transition-state theory on rev-vdW-DF2//r2SCAN+rVV10 (no better than guessing on published processes) run on bare Cu(111) relative to amorphous Si3N4 carrying F (4.3 nm⁻²) and NH (4.3 nm⁻²), initial uptake of methoxo(methyl)bis(methylcyclopentadienyl)hafnium with no inhibitor, precursor at 10 Pa (remark: this method missed its lab check on sticking probabilities; first steps on ideal surfaces, not a film's selectivity; one patch of a glass that a learned potential made; the limits are for a further step that takes 1 s or no time; the slab has a lower form; this approach missed its lab check on selectivity; uptake on Cu(111) may be too high) finished: log10(r_Cu(111) / rF-Si3N4), lower limit, at 150 °C = -0.2, log10(r_Cu(111) / rF-Si3N4), lower limit, at 250 °C = -0.1, log10(r_Cu(111) / rF-Si3N4), lower limit, at 350 °C = 0.0, upper limit of log₁₀ of R(Cu(111))/R(F-passivated Si3N4) at T = 150 °C = 8.1, upper limit of log₁₀ of R(Cu(111))/R(F-passivated Si3N4) at T = 250 °C = 6.6, upper limit of log₁₀ of R(Cu(111))/R(F-passivated Si3N4) at T = 350 °C = 5.6